Formula  Space group  System  Functional  Remark  Result
fcc Cu(111) with an O coverage of 4.5 atoms/nm², randomly deposited and annealed  -  averaged over 2 configurations, surface cell area 89 Å²  LAK + Boltzmann transport  the same calculation in r2SCAN missed its lab check  drift-momentum loss fraction 1 − p on electron scattering (specular = 0) 0.755; surface-scattering contribution to the resistivity–thickness product per surface, thick-film limit 8.86 μΩ cm nm
Hf4CuP  P4/mcc  r2SCAN structure  PBEsol + Boltzmann transport with a constant mean free path  the same calculation in r2SCAN missed its lab check  ordinary Hall coefficient R0 at 295 K in a weak field parallel to a (negative for electron-like carriers) 0.044 ×10⁻¹⁰ m³/C; ordinary Hall coefficient R0 in the low-field limit (T = 295 K, H ∥ c, negative for electrons) 2.16 ×10⁻¹⁰ m³/C; ordinary ⟨RH⟩ (295 K, B → 0, orientation average) 0.748 ×10⁻¹⁰ m³/C
the reaction Ta(NH2)F* → Ta(HF)(NH)* on N-terminated ε-TaN(10-11)  -  -  RPBE//rev-vdW-DF2  this method puts whole depositions too far uphill  reaction energy E_rxn, non-interacting separate adsorbates 2.20 eV
aqueous reaction H2O2 + H14OSi9 (SMILES O[Si]12[SiH2][SiH]3[SiH2][SiH]([SiH2][SiH]1[SiH2]3)[SiH2]2) → H2O + H14O2Si9 (SMILES O[Si]12O[SiH2][SiH]3[SiH2][SiH]([SiH2][SiH]1[SiH2]3)[SiH2]2)  -  1 mol dm⁻³ in pure water, undissociated forms, no explicit solvent  ωB97M-V/C-PCM//B3LYP-D4  checked against only a few measurements  ΔrG(25 °C) -510.2 kJ/mol
Zn replacing one Sn atom in isolated 1L puckered SnSe  -  -  rev-vdW-DF2  such values missed their lab check  (2-/0) defect level above the top of the valence band 1.28 eV; (2-/0) defect level below the bottom of the conduction band -0.27 eV; absolute (0/-2) transition level (vacuum level = 0) -3.25 eV
a-SiOₓ, x = 1.5, with a single Cu interstitial  -  q = +1, mean over supercells  r²SCAN  the glass is a bond-switching model  N↑ − N↓ at the saddle point of migration 0 Bohr magnetons; dNN(Cu) at the migration transition state 1.99 Å; host strain energy at the saddle point of the hop 0.20 eV
gas-phase dissociative electron attachment e⁻ + TiCl3(OtBu) → TiCl2(OtBu) + Cl⁻  -  -  PBE0-D3(BJ)//ωB97X-D3(BJ)  not checked against measurements  reaction threshold energy from thermochemistry at 0 K 0.47 eV
a-InGaZnO (In:Ga:Zn = 2:1:3)  -  In atom (bonded to 6 O; 3.05 Å from the defect) at interstitial H (charge +1; as a hydroxyl; nearest metals Ga at 2.4 Å, In at 2.6 Å, In at 2.7 Å, In at 2.8 Å and In at 3.1 Å)  r²SCAN  such values missed their lab check, which had only other elements; a learned potential made the glass  ¹¹⁵In C_Q 218 MHz; EFG tensor asymmetry 0.71
rutile GeO2  P42/mnm  Ti on Ge's site, net spin 0 μB at charge 0 and 1 μB at charge -1  HISS  such values missed their lab check  energy released on relaxing charge state 0 from the equilibrium geometry of charge state -1 to its own 0.96 eV; SHR in charge state 0, from the geometry of charge state -1 12; effective phonon energy at charge 0, 0/-1 configuration coordinate 74 meV; energy released on relaxing charge state -1 from the equilibrium geometry of charge state 0 to its own 0.95 eV; SHR in charge state -1, from the geometry of charge state 0 12; effective phonon energy at charge -1, 0/-1 configuration coordinate 72 meV
non-crystalline InGaZnO4  -  Ga atom (bonded to 4 O; 3.99 Å from the defect) at interstitial H (charge -1; as H on metal; nearest metals In at 1.7 Å, Ga at 1.9 Å, Ga at 2.9 Å, In at 3.4 Å and In at 3.5 Å)  LAK on r2SCAN geometries  such values missed their lab check; a learned potential made the glass; usually not the lowest form at this charge  C_Q (e²qQ/h) of ⁷¹Ga 9.3 MHz
atomic Al adsorbed on Al-terminated γ-TiAl(110)  -  -  optB88-vdW//rev-vdW-DF2  the same calculation in rev-vdW-DF2 missed its lab check  E_form relative to bulk Al 0.20 eV
gas-phase reaction [ZnH(NEt2)]2 → 2 ZnH(NEt2)  -  -  a collision-limit estimate on ωB97M-V//PBE0-D3(BJ)  not checked against measurements; unsure, as CCSD(T) disagrees  upper limit of log10 k∞ (k∞ in s⁻¹) at 200 °C 5.0; upper limit of log10 k∞ (k∞ in s⁻¹) at 300 °C 7.5; upper limit of log10 k∞ (k∞ in s⁻¹) at 400 °C 9.1